First-principles data

With DFT-HSE06, we obtain for Hf on C's site in C (space group Fd-3m) (charge +1, spin 1/2, about Cs symmetry, nucleus: C with 4 C at 1.51 to 1.55 Å, 2.19 Å from the atom with the most spin, mean of 2 alike) an isotropic ¹³C hyperfine coupling a of 7.22 MHz, an axial ¹³C hyperfine coupling b (A∥ = a + 2b) of 2.32 MHz, a net spin on the atom (in its Voronoi cell) of 0.014 electrons, a net s spin on the atom (in its PAW sphere) of 0.001 electrons and a net p spin on the atom (in its PAW sphere) of 0.009 electrons.
With DFT-HSE06, we obtain for Cl on C's site next to Ga on Si's site in 4H-SiC (space group P63mc) (4H polytype, charge -1, spin 1/2, on the hexagonal site of C and the hexagonal site of Si, about C1 symmetry, nucleus: C with 4 Si at 1.84 to 1.89 Å, 1.84 Å from the atom with the most spin) an isotropic ¹³C hyperfine coupling a of 22.4 MHz, an axial ¹³C hyperfine coupling b (A∥ = a + 2b) of 2.94 MHz, a net spin on the atom (in its Voronoi cell) of 0.035 electrons, a net s spin on the atom (in its PAW sphere) of 0.003 electrons and a net p spin on the atom (in its PAW sphere) of 0.010 electrons.